Compound	Symmetry	Case	Functional	Remark	Result
U2Fe2Sn	P4/mbm	-	HSE06	-	calculated band-gap energy 0.00 eV
Ba2SrHf2O7	I4/mmm	neutral Sr-on-Hf antisite, 24-atom cell	HSE06	-	calculated max. energy gap near EF 3.689 eV; calculated occupied-unoccupied gap 0.000 eV; net spin magnetisation per cell 2 μ_B; max. atomic spin moment ms 0.595 μ_B
Ta2Nb2MoSe10	Cm	Sb_{Se} (site 8 of 10), 1/30 substitution	SOGGA	doubtful: it includes the strain energy of another functional's geometry	substitutional energy 1.72 eV
Ca6S5	C2/m	(010) surface, 11.9 Å film	HISS	-	calculated band-gap energy 1.56 eV
FeCo5Ga4	P4/mmm	-	HSE06	-	calculated band-gap energy 0.00 eV
θ-Al2Cu	I4/mcm	Na substituting for Al, 25% Na	HSE06	-	N(E) within ~0.4 eV of EF 0.281 states/eV per atom
TaNb2Rh3	P4/mmm	W substituting for Ta, 1 in 4	OFR2	doubtful: it includes the strain energy of another functional's geometry	substitutional energy 0.63 eV
Ti10CuSb5	C2	-	r²SCAN	-	lattice parameter a 11.70 angstrom; b lattice parameter 10.47 angstrom; unit cell dimension c 5.219 angstrom
CuAlI4	I-4	Si substituting for Al, 1 in 5	WC	doubtful	calculated max. energy gap near EF 1.388 eV
FeRh5Ga4	P4/mmm	-	AM05	-	total magnetic moment per atom 0.40 μ_B/atom
Cs2TeO2F4	C2/m	(010) surface, thickness t = 12.5 Å	HSE06	-	calculated band-gap energy 5.10 eV
Rb4Mg2IClBr6	C2/m	-	HSE06	-	E_f -1.81 eV atom⁻¹